Simulation summary

Formula & Space group & Theory & Calculated bandgap [eV] \\
\hline
Zr2PtCo3Si4 & P-4m2 & r2SCAN meta-GGA & 0.00 \\
VZnGa2 & I-4m2 & HSE06 hybrid DFT & 0.00 \\